| formula | case | theory | remark | result |
|---|---|---|---|---|
| dissociation of adsorbed CH<sub>3</sub>CH<sub>2</sub>OH into adsorbed CH<sub>2</sub>CH<sub>2</sub>OH and H on the Ru(0001) surface precovered with 1.9 MeCp ligands per nm² | 1.59 nm² of surface per periodic cell | RPBE//rev-vdW-DF2 | the reactant is unbound in this method, so this means little | forward activation barrier from the adsorbed reactant 1.16 eV |
| CO<sub>2</sub> dissociation to CO + O on Mo(321) with 9.0 preadsorbed CO per nm² | 1.11 nm² of surface per periodic cell | RPBE//rev-vdW-DF2 | the layer rearranges into a higher form than its reference, and a lower one may exist; the layer has a lower arrangement that the search missed; the barrier may be far too high, as the path may not begin at the reactant's lowest pose; the search may have missed a lower arrangement of the layer | forward activation barrier from the adsorbed reactant 0.46 eV |
| NH* → H* + N* on Al/Ru-terminated RuAl(110) | - | optB88-vdW//rev-vdW-DF2 | the same calculation in rev-vdW-DF2 missed its lab check | forward activation barrier from the adsorbed reactant 1.29 eV |
| surface reaction cyclo[C(CH<sub>2</sub>)CHCHCHCH](ads) → cyclo[C(CH)CHCHCHCH](ads) + H(ads) on Ir(100) | - | r2SCAN+rVV10//rev-vdW-DF2 | the same calculation in rev-vdW-DF2 missed its lab check | forward activation barrier from the adsorbed reactant 0.77 eV; transition-state level on the energy profile, with the gas-phase reactant as zero -4.11 eV |
| formation of RhH(PF<sub>3</sub>)<sub>3</sub>* and PF<sub>3</sub>* from RhH(PF<sub>3</sub>)<sub>4</sub>* on rhodium (111) precovered with NH at an areal density of 5.7 × 10¹⁴ cm⁻² | 1.57 nm² of surface per periodic cell | RPBE//rev-vdW-DF2 | an adsorbed state may be short-lived; the reactant is unbound in this method, so this means little | forward activation barrier from the adsorbed reactant 0.15 eV |